{"compound": "PdZrWS6", "space_group": "Cm", "system": "sheet, 2 layers", "method": "PBE+D3(BJ)", "energy of cleavage [J m-2]": 0.6}
{"compound": "PtAg₃", "space_group": "Pm3̄m", "method": "PW91", "theoretical bandgap [eV]": 0.0}
{"compound": "HfTiSi2", "space_group": "Pmn21", "system": "(100) surface, 3.7 Å film", "method": "rSCAN", "density of states N(E) averaged over approximately EF ± 0.2 eV [states/eV per atom]": 0.587}
{"compound": "tetragonal scheelite BiVO4", "space_group": "I41/a", "system": "(001) surface, 5.8 Å film", "method": "SCAN", "theoretical Eg^dir [eV]": 2.977}